We ran RPBE//r2SCAN+rVV10 on a neutral S atom on P's site in H-covered GaP(001)-2×2 (one H on each dimer, 1.18 nm² cell) (remark: r2SCAN+rVV10 missed its lab check; includes a rearrangement of the surface) and found that its segregation energy from the ninth atomic layer to the top atomic layer (a covered site) (negative if favourable) is -0.58 eV, its segregation energy from the ninth atomic layer to the top atomic layer (a threefold site next to one anion) (negative if favourable) is -0.88 eV, its segregation energy from the ninth atomic layer to the third atomic layer (negative if favourable) is -0.36 eV and its segregation energy from the ninth atomic layer to the fifth atomic layer (negative if favourable) is -0.18 eV.